{"compound": "MoN2Nb", "space_group": "P-3m1, #164", "method": "GGA-PBE", "cell parameter a [Å]": 2.896, "c-axis lattice parameter [Å]": 5.767, "density [g/cc]": 8.599, "mean distance to the closest neighbouring atom [Å]": 2.199, "shortest center-to-vertex distance in the Mo coordination polyhedron [Å]": 2.190, "largest Mo–ligand distance in the first coordination shell [Å]": 2.190}